We ran DFT-LDA on Pd2Cu2Ag3 [Cm] and found that its N(E) within ~0.2 eV of E_F is 0.295 states/eV per atom. We ran r²SCAN on trigonal TiV3In2B2 [P3m1, no. 156] and found that its V/N is 14.5 A^3/atom. When cubic TaNb3B4 [Pm-3m, no. 221] ([110] axis strained uniaxially by -0.8%) is calculated with r²SCAN, the ρ is 8.600 g/cc, the average nearest-neighbour interatomic distance is 2.296 Å, the shortest B nearest-neighbour distance is 2.296 Å, the maximum distance from B to its first-shell neighbors is 2.303 Å and the mean transverse normal strain is 0.211 %. We ran GAM on trigonal CoIrF6 [P-3, no. 147] and found that its N(E) within ~0.4 eV of E_F is 0.759 states/eV per atom, its spin polarisation of the electronic states near the Fermi level is -45.45 % and its largest local spin magnetic moment μ_spin is 2.822 Bohr magnetons. We ran r2SCAN+rVV10 on tetragonal Ti5Fe4Ir [P4/mmm, no. 123] (remark: doubtful) and found that its V/N is 13.5 A^3/atom. When Cu2Cd3Sn [Cmmm] is calculated with r2SCAN+SOC, the N(E) within ~0.2 eV of E_F is 0.321 states/eV per atom. We ran MS1 on monoclinic C2H4N2Se2 [P21/c, no. 14] (remark: doubtful: it includes the strain energy of another functional's geometry) and found that its formation energy from the elements is 0.14 eV atom⁻¹. When monoclinic tetraphosphorus nonasulfide (P4S9) [P21/c, no. 14] is calculated with r2SCAN+D4 (remark: doubtful), the m_h* (harmonic average over directions) is 3.147 m_e.